DFT results

non-crystalline In-Zn oxide of metal composition In:Zn = 2:1, In atom (bonded to 6 O; 2.93 Å from the defect) at an O vacancy holding two H (charge +2; as one H on metal and a hydroxyl; the missing O was bonded to 1 In and 2 Zn; nearest metals Zn at 1.7 Å, In at 2.1 Å, Zn at 2.5 Å, In at 3.4 Å and In at 3.5 Å); r2SCAN (remark: not checked against measurements; a learned potential made the glass; without the cell's charged background, about 0.2 eV higher per unit of positive charge; with the core hole its sign may differ); In 1s XPS binding energy shift (initial-state approximation) referenced to the mean of all In sites in the defect-free film: 0.48 eV; defect-induced initial-state shift in the In 1s binding energy of the same atom: 0.31 eV